Crystal & System & Functional & Work function [eV] \\
\hline
CuNi3Sn2 & (001) slab, film thickness ca. 13 Å, Miller indices {001} in the underlying tetragonal lattice, Si substitution at the outermost Sn positions & DFT-PBE & 4.4 \\